Computed values

harmonic transition-state theory on optB88-vdW//rev-vdW-DF2 predicts that CH2C(C)OH* → CHC(C)OH* + H* on Rh(211) (remark: the same calculation in rev-vdW-DF2 missed its lab check on barriers) has a log10 of the forward rate constant in s⁻¹ (200 °C) of 10.2, a log10 of the forward rate constant in s⁻¹ (300 °C) of 10.7, a log10 of the forward rate constant in s⁻¹ (400 °C) of 11.1 and a log10 of the backward rate constant in s⁻¹ (300 °C, per site at unit coverages) of 6.7.

CCSD(T)//ωB97X-D3(BJ) gives the gas-phase dissociative electron attachment e⁻ + As(tBu)Cl2 → AsCl2 + tBu⁻ (remark: not checked against measurements) a thermochemical threshold energy at 0 K of 2.58 eV.

DFT (r2SCAN) predicts that the aluminum–aluminum complex (Al_Zr–Al_Hf) in ordered Hf0.5Zr0.5O2 (No. 7) (-2 charge state, polar o-phase, Hf and Zr ordered on alternate (001) planes) has a Bader charge of O (one atom 1.4 Å from the defect's centre) of -1.38 e, a Bader charge of O (one atom 1.7 Å from the defect's centre) of -1.42 e, a Bader charge of O (one atom 2.2 Å from the defect's centre) of -1.41 e, a Bader charge of O (one atom 2.4 Å from the defect's centre) of -1.43 e, a Bader charge of O (one atom 2.6 Å from the defect's centre) of -1.43 e and a Bader charge of O (one atom 2.7 Å from the defect's centre) of -1.43 e.

PBE0-D3(BJ)/SMD//B3LYP-D4 with no outer waters predicts that the anation of [Ru(H2O)6]³⁺ by C4H4NO2⁻ in aqueous medium to yield [Ru(C4H4NO2)(H2O)5]²⁺ and H2O (ligand, in any protonation state: succinimidate) (remark: the same calculation in ωB97M-V/SMD missed its lab check; the method's mean absolute error on like measurements is 8.8 log units) has a log10 of the binding constant at 25 °C of 25.5.

rev-vdW-DF2 gives MoOCl4 adsorbed on Si-terminated tetragonal MoSi2(112) precovered with 7.3 H per nm² (1.24 nm² cell) (remark: this method missed its lab check on clean surfaces; the layer rearranges into a higher form than its reference, and a lower one may exist) an adsorption energy (negative if bound) of -2.33 eV.

scalar-relativistic LDA predicts that an isolated neutral K–Lu atom pair (for the lowest-energy unrestricted determinant found) (remark: unlike r2SCAN's) has a net number of unpaired spins (0.4 Å apart) of 0.00, a net number of unpaired spins (1.1 Å apart) of 2, a net number of unpaired spins (1.2 Å apart) of 2, a net number of unpaired spins (1.3 Å apart) of 2 and a net number of unpaired spins (1.4 Å apart) of 2.

DFT (r2SCAN) predicts that Li2BaMg2Si2 (R-3m) (r2SCAN structure) (remark: its Fermi surface is small, so slight doping could change this greatly; it has a gap, or nearly one, in some functional, so may be no metal) has a ballistic conductance per area (across the (0001) plane) of 0.0255 ×10¹⁵ S/m², a ballistic conductance per area (across the (10-10) plane) of 0.0271 ×10¹⁵ S/m², a ballistic conductance per area (across the (11-20) plane) of 0.0271 ×10¹⁵ S/m² and a ballistic conductance per area (across the (10-11) plane) of 0.0270 ×10¹⁵ S/m².

r2SCAN+rVV10 predicts that TiO2 anatase (orthorhombic Imma film, (100) orientation, biaxial strain of +2%) (remark: not checked against measurements) has a strain energy relative to the stress-free cell of 24.8 meV per formula unit and a mean in-plane stress (positive if tensile) of 5.5 GPa.

HISS predicts that an N dangling bond (backed by three Ga) near the interface of Si3N4 on the polar faces of GaN (0.8 Å into the GaN from interface 2, the N face, (000-1), of GaN against Si3N4, total charge 0, reaction: N-H + H′2 → N-H′ + HH′) (remark: one path at one site in one model; an end point may not be fully relaxed; the path dips below its start; not checked against measurements) has a reaction energy (final less initial state) of 0.00 eV.

B2GP-PLYP-D3(BJ)//ωB97X-D3(BJ) predicts that the gas-phase dissociative electron attachment e⁻ + Ti(NMe2) → Ti⁻ + NMe2 (remark: not checked against measurements; a ground state's spin is unsure) has a thermochemical threshold energy at 0 K of 2.86 eV.

HSE06-D3(BJ)//r2SCAN+rVV10 gives the reaction [C4H7O2]* + HfCp(NMe2)3 → NMe2* + [C4H7O2]Hf(C5H5)(NMe2)2 (HfCp(NMe2)3 = (cyclopentadienyl)tris(dimethylamido)hafnium) at a full inhibitor layer of butanoic acid (bound by nPrCOOH + OH* → C4H7O2* + H2O; 3.4 per nm²) on a-SiO2 (4.1 OH/nm²) (surface cell area 1.45 nm²) (remark: not checked against measurements; one patch of a glass that a learned potential made; the slab has a lower form) a reaction energy (from the separated reactants to the adsorbed products) of -1.21 eV and a reaction energy (from the separated reactants to the separated products) of -0.38 eV.

HSE06 on r2SCAN geometries predicts that an O atom (bonded to 1 In, 2 Ga and 1 Zn; 3.98 Å from the defect) at interstitial H (charge -1; as a hydroxyl; nearest metals Ga at 2.3 Å, Ga at 2.8 Å, In at 3.3 Å, In at 3.3 Å and In at 3.6 Å) in a-InGaZnO4 (cooling rate 270 K/ps) (remark: such values missed their lab check; a learned potential made the glass; metals trap two of the electrons, and in HSE06 such forms are almost never as stable as charge +1) has a quadrupole coupling C_Q of ¹⁷O of -1.85 MHz.